Task: estimate the r²SCAN+rVV10 result for an N atom (bonded to 3 Si, and to Hf of the surface) of intact adsorbed trisilylamine on OH-terminated m-HfO2(-111) (terminal OH: 2.3 nm⁻², bridging OH: 2.3 nm⁻²) (coverage 0.76 per nm²).
Answer: distance from N to its nearest bonded Si neighbour 1.76 Å, N-Si bond length (max) 1.90 Å, N–Hf bond length to the surface 2.43 Å and vertical position with respect to the top non-H surface atom prior to adsorption 0.6 Å

Task: estimate the optB86b-vdW result for multilayer WS2 with 5 layers in AbA-CaC-AbA-CaC-AbA registry (sites lettered from the bottom, anions in capitals) (remark: not checked against measurements).
Answer: average electrostatic potential at the atoms of layer 2 relative to those of layer 1 (layers numbered from the bottom) 63.8 mV, average electrostatic potential at the atoms of layer 3 relative to those of layer 2 (layers numbered from the bottom) -56.1 mV, average electrostatic potential at the atoms of layer 4 relative to those of layer 3 (layers numbered from the bottom) 56.1 mV and average electrostatic potential at the atoms of layer 5 relative to those of layer 4 (layers numbered from the bottom) -63.8 mV

Task: estimate the PBE0-D3(BJ)//ωB97X-D3(BJ) result for the gas-phase dissociative electron attachment e⁻ + GeH3(NHMe) → GeH2(NHMe)⁻ + H (remark: not checked against measurements).
Answer: reaction threshold energy from thermochemistry at 0 K 1.87 eV

Task: estimate the rev-vdW-DF2 result for the elementary step CH2OH* + * → HCHO* + H* on NiSi2(111) with Si termination.
Answer: TS O···H distance (bond cleavage) 1.34 Å, magnitude of the imaginary frequency at the transition state in the rigid-slab approximation 1363 cm-1, Bader charge on the adsorbate in the transition state (net) -1.09 e and ZPE correction to Ea,fwd -0.16 eV

Task: estimate the transition-state theory on r²SCAN+rVV10 result for the reaction Ru(PhEt)(Et-chd) → Ru(PhEt)* + Et-chd (Ru(PhEt)(Et-chd) = (1-ethyl-1,4-cyclohexadiene)(ethylbenzene)ruthenium) on AlN(0001), with NH2 on three in four of the top Al atoms and NH3 on the rest (1.00 nm² cell, gas at 10 Pa) (remark: this method missed its lab check on sticking probabilities; a lower path may exist; an upper limit; crowded by its periodic images; from a constrained structure, not a true saddle; the polar slab has an unscreened field; with estimated vibrations).
Answer: activation energy of the reaction from the adsorbed state, from the local Arrhenius slope at 250 °C 2.13 eV, log10(A / s⁻¹) for the reaction from the adsorbed state at 250 °C 10.5 and log10(k/s⁻¹) from the adsorbed state at 250 °C -10.1

Q: What does r²SCAN+rVV10 give for one CH4 molecule in a-SiO2 (normal density, bond-switching model) (at one cell's lowest site, centred 3.34 Å from the nearest atom of the undisturbed glass, closest contact H to O 2.93 Å, at rest) (remark: the glass is a bond-switching model)?
A: The 7th highest harmonic normal-mode frequency of the gas species with the glass network fixed is 1310 cm-1, the 8th highest harmonic normal-mode frequency of the gas species with the glass network fixed is 1310 cm-1, the 9th highest harmonic normal-mode frequency of the gas species with the glass network fixed is 1300 cm-1 and the 10th highest harmonic normal-mode frequency of the gas species with the glass network fixed is 140 cm-1.

Q: What does a mean-field microkinetic model on rev-vdW-DF2 (worse than guessing on published processes) give for thermal ALD of TiSi2 on Si-terminated C54-TiSi2(111) from Ti(N(CH3)2)2Cl2, then SiH3Cl (doses: 10 Pa for 2 s then 100 Pa for 10 s, with 5 s purges) (remark: this model missed its lab check; growth from the precursor alone may be false; the model has no sink for the precursor's carbon, so any that stays limits growth; some by-products' volatility is assumed; saturation is unsure, as dense layers rebuild the surface; no growth of TiSi2, with solid SiC favoured; that may be false, as this functional puts deposition too far uphill)?
A: The net Si atom uptake per ALD cycle at 100 °C is 0.00 atoms/nm², the net Ti atom uptake per ALD cycle at 100 °C is 0.00 atoms/nm², the net Si atom uptake per ALD cycle at 200 °C is 0.00 atoms/nm² and the net Ti atom uptake per ALD cycle at 200 °C is 0.00 atoms/nm².

Q: What does LAK on r²SCAN geometries give for a Ga atom (neighbours O at 1.86, 1.86, 1.88 and 1.92 Å; nearest metal Ga at 2.81 Å; 2.28 Å from the defect) at an O vacancy (charge +1; the missing O was bonded to 3 Ga; nearest metals Ga at 1.9 Å, Ga at 2.3 Å, Ga at 2.9 Å, Ga at 3.2 Å and Ga at 3.5 Å) in Ga2O3 in the amorphous state (remark: not checked against measurements; a learned potential made the glass; the isotropic part lacks core polarization; this form is never the stable one in HSE06)?
A: The isotropic ⁶⁹Ga hyperfine interaction A_iso is 11.1 MHz, the ⁶⁹Ga principal HFCC (smallest in magnitude) is 7.3 MHz, the intermediate-magnitude principal value of the ⁶⁹Ga hyperfine tensor is 9.0 MHz and the ⁶⁹Ga hyperfine coupling Azz (largest-magnitude principal value) is 16.9 MHz.

Task: estimate the r²SCAN ΔSCF on r²SCAN+rVV10 geometries result for an F atom (bonded to 2 Al of the surface) of reacted CF2 (split into CF (on Al and Ni) and F (on Al)) on clean NiAl(110) (coverage 1.08 per nm²) (remark: not checked against measurements; other products may be lower).
Answer: F 1s binding energy shift relative to F bonded to C in gas-phase CF2 (work function of the adsorbate-free surface added) -5.84 eV, F 1s XPS shift due to initial-state effects, relative to C-bound F in CF2 vapor, after adding the work function of the surface without adsorbate -1.86 eV and F 1s BE shift due to final-state effects, referenced to F bound to C in CF2 vapor (WF of the adsorbate-free surface added to the BE) -3.98 eV

Task: estimate the transition-state theory on rev-vdW-DF2//r²SCAN+rVV10 result for the reaction SiHCl* → SiCl* + H* (decomposition of an adsorbed fragment; the group's H moves to a surface Ge atom that is bonded to its site) bridging neighbouring atoms of two dimers in one row (Ge and Ge) on otherwise clean Si(001)-2×1, with its top layer of Ge (2.36 nm² cell) (remark: r2SCAN+rVV10 missed its lab check on barriers; a state with two lone dangling bonds may have a lower, spin-polarized form).
Answer: lg(k/s⁻¹), path start → TS, at 400 °C 7.0, lg(k/s⁻¹), path start → TS, at 600 °C 8.5, lg(k/s⁻¹), path start → TS, at 800 °C 9.4 and lg(k/s⁻¹), path start → TS, at 1000 °C 10.1

Q: What does PBEsol on rescaled r²SCAN geometries give for cleavage through a sheet of P on Cu sites in the (111) plane of Cu (space group Fm-3m) (4.52 P per nm² or 1 per 4 primitive cells of the plane, neutral cell, cut between atomic planes 2.06 Å apart) (remark: not checked against measurements)?
A: The relaxed cleavage energy (sum over both faces) is 2.68 J/m^2.

Q: What does DFT-PBEsol give for F on O's site in a stack of monoclinic ZrO2(010) between TiN(001) electrodes with 5.5 more O per nm² (2.0 Å from the electrode's outer plane at interface 1, at a site bonded to 1 Ti + 2 Zr, 9.2×10¹³ per cm²) (remark: one site in one model; not checked against measurements)?
A: The E_f at the electrode's EF (F2 and O2 molecule references) is -0.80 eV.

Task: estimate the rev-vdW-DF2//r²SCAN+rVV10 result for the reaction O-H* + Hf(NMe2)4 → O-Hf(NMe2)3* + HNMe2 (Hf(NMe2)4 = tetrakis(dimethylamido)hafnium) at a full inhibitor layer of aniline (bound by aniline + OH* → C6H6N* + H2O; 2.7 per nm²) on amorphous MoO3, OH coverage 4.1 nm⁻² (native MoOx model) (1.46 nm² cell) (remark: not checked against measurements; a structure isn't fully relaxed; one patch of a glass that a learned potential made).
Answer: reaction energy from the separated reactants to the separated products -1.70 eV

Q: What does r²SCAN+rVV10 give for wz-GaN with a cation-site La concentration of 8.33% ((0001) film at +1% biaxial strain, one quasi-random Ga44La4N48 cell, single domain)?
A: The piezoelectric tensor component e33 at fixed internal coordinates is -0.89 C m⁻², the e33 (internal-strain contribution) is 1.93 C m⁻² and the C33 (clamped-ion) is 400 GPa.

Task: estimate the PBEsol ΔSCF on r²SCAN+rVV10 geometries result for a Si atom (in H2ISi; bonded to 2 H and I, and to O of the surface) of the adsorbed product of the step O-H* + SiH2I2 → O-SiH2I* + HI on hydroxylated α-Al2O3(0001) slab carrying 15.3 bridging OH groups per square nanometer of surface (coverage 0.73 per nm²) (remark: not checked against measurements; the product may have lower forms).
Answer: Si 2p3/2 CLS (reference: Si bonded to 2 H and 2 I in SiH2I2 gas) -2.20 eV

Q: What does r²SCAN+rVV10 give for the reaction MeOH → OMe* + H* (dissociative adsorption) on bare β-Si3N4(0001) (1.50 nm² cell) (remark: this method missed its lab check on barriers; no saddle was found; the barrier from the intact adsorbed state is unknown)?
A: The activation barrier (from the start of the path) is 0.00 eV.

Task: estimate the transition-state theory on optB88-vdW//r²SCAN+rVV10 result for tetrakis(dimethylamido)hafnium adsorbed on a full inhibitor layer of hexanethiol (bound by HexSH → C6H13S* + ½ H2; 6.1 per nm²), less one molecule per cell, on bare tungsten(110) (1.48 nm² cell) (remark: not checked against measurements; the reference layer relaxed to a lower form; with estimated vibrations).
Answer: Arrhenius activation energy of molecular desorption at 250 °C 0.92 eV, decadic logarithm of the molecular desorption rate constant in s⁻¹ at 150 °C 8.2, decadic logarithm of the molecular desorption rate constant in s⁻¹ at 250 °C 10.3 and decadic logarithm of the molecular desorption rate constant in s⁻¹ at 350 °C 11.7

Task: estimate the r²SCAN+rVV10 result for a fully strained (unrelaxed in-plane) epitaxial Pt layer on Ir(100) (3 monolayers).
Answer: work function 5.89 eV, shortest distance between the first layer and substrate Ir atoms 2.75 Å, mean Bader charge per first-layer atom -0.06 e, absolute Hirshfeld spin moment per atom of the top layer 0.00 μ_B and top-layer d-band centroid relative to the Fermi energy -2.28 eV

Task: estimate the r²SCAN-D4//ωB97X-D3(BJ) result for the gas-phase dissociative ionization e⁻ + In(NMe3) → In + NMe3⁺ + 2 e⁻ (remark: not checked against measurements).
Answer: reaction threshold energy from thermochemistry at 0 K 7.91 eV

Q: What does DFT (r2SCAN) give for a titanium atom occupying an aluminum lattice site in niobium trialuminide (Al3Nb) (space group I4/mmm) (the 4d Al site, D022 structure) (remark: not checked against measurements)?
A: The formation energy relative to the most stable Ti site in the extreme Al-rich limit, where a native defect has zero formation energy is 3.74 eV, the formation energy relative to the most stable Ti site in the extreme Nb-rich limit, where a native defect has zero formation energy is 0.40 eV and the relative formation energy of Ti (most stable site = 0) at chemical potentials midway between the two limits is 1.55 eV.

Q: What does rev-vdW-DF2 give for the reaction CH2C(N)N* → CH2CN* + N* on Ni/Si-terminated NiSi(111) (remark: this method missed its lab check)?
A: The barrier height from the adsorbed reactant to the transition state is 1.40 eV.

Task: estimate the DFT (LDA) result for polar orthorhombic (Pca21) HfO2 with Al on 6.25% of the cation sites and compensating vacancies on 1.56% of the O sites ((001) film at 0% biaxial strain, one quasi-random Hf30Al2O63 cell, uniform polarization reversal with oxygen crossing the cation planes, through Pbcm) (remark: not checked against measurements).
Answer: barrier height for polarization switching 151.5 meV per formula unit, energy difference between the reversed and initial states at fixed dopant positions 12.7 meV per formula unit and spontaneous polarization Ps (half the switched charge along c) 70.6 μC cm⁻²

Task: estimate the DFT (r2SCAN) result for H interstitial at the coincidence-site-lattice interface between CoAl(110) and Si-terminated 3C-SiC(111) (one solute atom per 0.90 nm², matched at 8:11 surface cells, rotated by 12.4°, SiC strained by 3.1% and -3.3%) (remark: not checked against measurements; an idealized interface, with no sites tried inside the SiC; the host has moments that may be an artifact; may not be fully relaxed; the interface was relaxed in a higher electronic state).
Answer: lowest segregation energy relative to an interstitial site in bulk CoAl (negative = favored) -1.05 eV

Q: What does r²SCAN+rVV10 give for the Cu monomer on monolayer MoS2?
A: The closest S separation at the diffusion saddle point (lowest-barrier hop) is 2.21 Å, the adatom height at the transition state of the easiest hop, relative to the clean surface's outermost atom is 1.53 Å, the Bader charge at the saddle point of the lowest-barrier hop is 0.39 e and the Hirshfeld spin moment (absolute value) of the diffusing adatom at the top of the lowest hopping barrier is 0.31 μ_B.

Q: What does DFT-PBEsol give for a single Al adatom on Pt(111) (remark: the same calculation in r2SCAN+rVV10 missed its lab check on barriers)?
A: The hopping barrier along the easiest diffusion direction is 0.243 eV.

Task: estimate the a collision-limit estimate on PBE0-D3(BJ) result for the gas-phase reaction YMe3 → YMe2 + Me (remark: not checked against measurements).
Answer: maximum possible log10 k∞ at 200 °C, k∞ in s⁻¹ -11.5, maximum possible log10 k∞ at 300 °C, k∞ in s⁻¹ -6.4 and maximum possible log10 k∞ at 400 °C, k∞ in s⁻¹ -2.8

Task: estimate the PBEsol ΔSCF on r²SCAN+rVV10 geometries result for a Si atom (in C3H9Si; bonded to 3 C, and to 3 Co of the surface) of reacted SiHMe3 (split into C3H9Si (on Co) and H (on Co)) on clean (0001) surface of cobalt (coverage 1.19 per nm²) (remark: not checked against measurements; other products may be lower).
Answer: core-level Si 2p3/2 binding-energy shift (relative to Si bonded to H and 3 C in gaseous SiHMe3, after adding the adsorbate-free surface's work function) -1.41 eV

Q: What does RPBE//rev-vdW-DF2 give for SiN(CH3)2 adsorbed on Si-terminated IrSi(011) (axes b < a < c) (remark: the same calculation in rev-vdW-DF2 missed its lab check)?
A: The energy of formation from CH4(g), NH3(g), SiH4(g) and H2(g) is 1.37 eV.

Task: estimate the r²SCAN+rVV10//rev-vdW-DF2 result for CH3CH2CHC/Mo(110) (remark: the same calculation in rev-vdW-DF2 missed its lab check; some starts fell apart, so it may be short-lived).
Answer: E_f (vs. CH4(g), H2(g)) 2.51 eV

Task: estimate the DFT (r2SCAN) result for vacancy-mediated aluminum diffusion in RuTi (space group Pm-3m) (on Ru's site, paired with a vacancy of Ru) (remark: a structure wasn't relaxed in its final electronic state).
Answer: Bader charge on Al at the saddle point -0.10 e, local magnetic moment on Al in the transition state 0.0 μ_B, transition-state relaxation volume 4.0 Å^3, minimum Al-Ti distance at the transition state 2.68 Å and minimum Al-Ru distance at the transition state 2.97 Å

Task: estimate the r²SCAN+rVV10 on rescaled rev-vdW-DF2 geometries result for Ti(0001) with one Ti atom 2.2 Å below the surface replaced by Hf (remark: the same calculation in rev-vdW-DF2 missed its lab check on pure metals; magnetic, but relaxed without spin).
Answer: ΔE_sub (Hf from Hf(s), Ti to Ti(s)) 0.19 eV

Q: What does binary-encounter-Bethe (BEB) theory on Hartree-Fock orbitals with an ωB97M-V threshold give for gaseous WMe (name: methyltungsten) (remark: not checked against measurements; Hartree-Fock's electronic state may differ from DFT's)?
A: The electron-impact total ionization cross section (TICS) at 8 eV is 0.111 Å², the electron-impact total ionization cross section (TICS) at 10 eV is 0.777 Å², the electron-impact total ionization cross section (TICS) at 12 eV is 1.84 Å², the electron-impact total ionization cross section (TICS) at 15 eV is 3.40 Å², the electron-impact total ionization cross section (TICS) at 20 eV is 5.71 Å² and the electron-impact total ionization cross section (TICS) at 30 eV is 8.27 Å².